First-principles data

DFT-r2SCAN run on beta-PtO2 [Pnnm], (100) surface, 13.4 Å film finished: surface formation energy = 1.96 J/m^2
PET-OMat-S (machine-learned potential) run on Ag₃CuTi₄Zr₄ [Cm] finished: formation enthalpy = -0.08 eV/atom
DFT-HSE06 run on BeSrAsH(11-20) slab [P3m1], 9.9 Å slab finished: ionization potential (IP) = 4.44 eV
DFT-HSE06 run on Zn₄Cd₂S₃Se₃ [Pmm2], arsenic atom occupying a selenium lattice site (site 2 of 3), 1 out of 6 finished: energy of substitution = 2.45 eV
MS-B86bl run on Y₂Mg₃Si₃N₈ [Pm], neutral interstitial hydrogen atom, 32-atom supercell, referenced to the pure elements (remark: doubtful: it includes the strain energy of another functional's geometry) finished: formation energy = 0.86 eV
optB88-vdW run on CdYCsBr₆ [P312] finished: calculated VBM–CBM gap = 3.25 eV
DFT-PBEsol run on NiNa₂KO₂ [I4/mmm], iron atom occupying a nickel lattice site, 1 out of 5 (remark: doubtful: two programs disagree under PBEsol) finished: D(E) averaged from about 0.4 eV below to about 0.4 eV above E_F = 0.399 states/eV per atom
r²SCAN+SOC run on La8AgCu2 [C2/m], (010) surface, 7.7 Å film (remark: doubtful: it includes the strain energy of another functional's geometry) finished: surface formation energy = 0.82 J/m^2
OFR2 run on Fe5W3B8 [C2] finished: net magnetization = 0.57 Bohr magnetons per atom
r²SCAN+SOC run on Ni3InSn5 [P6/mmm], neutral N interstitial, 27-atom cell, from the pure elements (remark: doubtful: it includes the strain energy of another functional's geometry) finished: formation energy = 1.12 eV
DFT-r2SCAN run on Ga₆Ge₅ [R-3c], neutral gallium self-interstitial, 44-atom host supercell (remark: doubtful: the result may have an error that comes from the set-up or the analysis) finished: maximum host-atom displacement = 1.826 angstrom
DFT (LDA) run on Ta₂Zr(10-10) slab [P6₃/mmc], 14.4 Å slab finished: work function = 3.52 eV